DFT results

| Formula | Space group | System | Theory | Density of states within about 0.2 eV of the Fermi level [states/eV per atom] | Energy relative to the unstrained cell [meV/atom] | Mean in-plane stress, positive in tension [GPa] |
|---|---|---|---|---|---|---|
| MgYIr2Ga2 | P-3m1 | +1% biaxial strain in the (0001) plane | r2SCAN meta-GGA | 0.252 | 3.310 | 2.814 |